PBE0-D3(BJ)//ωB97X-D3(BJ) predicts that the gas-phase dissociative electron attachment e⁻ + C2H → CH⁻ + C (parent molecule: ethynyl radical) (remark: not checked against measurements) has a thermochemical reaction threshold ΔE(0 K) of 6.34 eV.
CCSD(T)//ωB97X-D3(BJ) predicts that the gas-phase dissociative electron attachment e⁻ + SiF3(OEt) → SiF3 + OEt⁻ (remark: not checked against measurements) has a thermochemical reaction threshold ΔE(0 K) of 3.84 eV.